Crystal; Symmetry; Functional; Range-separation parameter μ [Å⁻¹]
Cs8Zn3BeTi4O16; Pm; a fit to the RPA's screening (on r2SCAN's bands); 1.30
CuBe2BS4; Pmn21; a fit to the RPA's screening (on r2SCAN's bands); 1.35
ScRhO3; R-3; a fit to the RPA's screening (on r2SCAN's bands); 1.48
Nb3Ir4In2Sb3; P-43m; a fit to the RPA's screening (on r2SCAN's bands); 1.39
GeS (germanium monosulfide); Cmc21; a fit to the RPA's screening (on r2SCAN's bands); 1.17
Be9O6N2; P63/mmc; a fit to the RPA's screening (on r2SCAN's bands); 1.50
CaMgAl4C4; P-3m1; a fit to the RPA's screening (on r2SCAN's bands); 1.33